Simulation summary

Formula & Case & Theory & Remark & Result \\
\hline
reaction Si$_{2}$Cl$_{6}$* → SiCl$_{2}$SiCl$_{3}$* + Cl* on Si-terminated IrSi(011) (axes b < a < c) precovered with 10.2 P per nm² & surface cell area 1.57 nm² & harmonic transition-state theory on r2SCAN+rVV10//rev-vdW-DF2 & the same calculation in rev-vdW-DF2 missed its lab check on clean surfaces' barriers; the saddle has no imaginary mode on a rigid slab; DFT didn't follow the whole path & log10 of the forward rate constant in s⁻¹ (200 °C) 4.8; log10 of the forward rate constant in s⁻¹ (300 °C) 6.1; log10 of the forward rate constant in s⁻¹ (400 °C) 7.1; log10 of the reaction probability per collision from the gas (300 °C) -6.1 \\
the reaction CH3CHCHC* → CH2CHCHC* + H* on Al/Cu-terminated θ-CuAl2(101) & - & harmonic transition-state theory on optB88-vdW//rev-vdW-DF2 & the same calculation in rev-vdW-DF2 missed its lab check on barriers & log10 of the forward rate constant in s⁻¹ (200 °C) 0.3; log10 of the forward rate constant in s⁻¹ (300 °C) 2.5; log10 of the forward rate constant in s⁻¹ (400 °C) 4.0 \\
CH$_{3}$NC(CH$_{3}$)NCH$_{2}$O* → CH$_{3}$NC(CH$_{3}$)NCH$_{2}$* + O* on Cu(111) & - & harmonic transition-state theory on optB88-vdW//rev-vdW-DF2 & the same calculation in rev-vdW-DF2 missed its lab check on barriers & log10 of the forward rate constant in s⁻¹ (200 °C) 3.2; log10 of the forward rate constant in s⁻¹ (300 °C) 4.9; log10 of the forward rate constant in s⁻¹ (400 °C) 6.1; log10 of the backward rate constant in s⁻¹ (300 °C, per site at unit coverages) 10.6 \\
Al(CH$_{3}$)$_{2}$Br* → Al(CH$_{3}$)Br* + CH$_{3}$* step on Al-terminated D0₂₃ ZrAl$_{3}$(110) & - & harmonic transition-state theory on rev-vdW-DF2 & this method missed its lab check on barriers; no saddle, as the path falls straight to the products & log10 of the forward rate constant in s⁻¹ (200 °C) 13.0; log10 of the forward rate constant in s⁻¹ (300 °C) 13.1; log10 of the forward rate constant in s⁻¹ (400 °C) 13.1; log10 of the backward rate constant in s⁻¹ (300 °C, per site at unit coverages) 11.6; log10 of the reaction probability per collision from the gas (300 °C) 0.0 \\
reaction Co(iPr-amd)2* → Co(CH3CH(CH2)NC(CH3)NCH(CH3)CH3)(iPr-amd)* + H* on Co/Si-terminated CoSi(100) precovered with 10.2 H per nm² & 1.56 nm² cell, iPr-amd: N,N'-diisopropylacetamidinate & harmonic transition-state theory on r2SCAN+rVV10//rev-vdW-DF2 & the same calculation in rev-vdW-DF2 missed its lab check on clean surfaces' barriers; the energy of spin polarization is rev-vdW-DF2's; close to its periodic image, so may depend on the cell's size; the slab's lower magnetic state isn't used; may be too fast, as any rise to the separated fragments isn't counted; may be bound too weakly, as this method favours another spin & log10 of the forward rate constant in s⁻¹ (200 °C) 6.0; log10 of the forward rate constant in s⁻¹ (300 °C) 7.2; log10 of the forward rate constant in s⁻¹ (400 °C) 7.9 \\
the reaction IrCp(CO)2* + O* → Ir(cyclo[CCHCHCHCH])(CO)2* + OH* on Ir(111) precovered with 7.4 O per nm² & 1.61 nm² cell & harmonic transition-state theory on r2SCAN+rVV10//rev-vdW-DF2 & the same calculation in rev-vdW-DF2 missed its lab check on clean surfaces' barriers; may be too fast, as any rise to the separated fragments isn't counted & log10 of the forward rate constant in s⁻¹ (200 °C, per site at unit coverages) -5.0; log10 of the forward rate constant in s⁻¹ (300 °C, per site at unit coverages) -1.9; log10 of the forward rate constant in s⁻¹ (400 °C, per site at unit coverages) 0.3 \\
dissociation of SiH$_{4}$* into SiH$_{3}$* and H* on the Si-terminated Mo$_{3}$Si(110) surface precovered with 8.9 Si atoms/nm² & surface cell area 1.35 nm² & harmonic transition-state theory on RPBE//rev-vdW-DF2 & the reactant is unbound in this method, so this means little & log10 of the forward rate constant in s⁻¹ (200 °C) 6.4; log10 of the forward rate constant in s⁻¹ (300 °C) 7.2; log10 of the forward rate constant in s⁻¹ (400 °C) 7.7 \\
the reaction Ti(CH3)Cl3* → TiCl3* + CH3* on Si-terminated C54-TiSi2(111) precovered with 17.6 Ti per nm² & 1.36 nm² cell & harmonic transition-state theory on RPBE//rev-vdW-DF2 & the program warned about an electronic state; it may split as it lands; may be too fast, as any rise to the separated fragments isn't counted & log10 of the forward rate constant in s⁻¹ (200 °C) 6.0; log10 of the forward rate constant in s⁻¹ (300 °C) 7.2; log10 of the forward rate constant in s⁻¹ (400 °C) 8.1 \\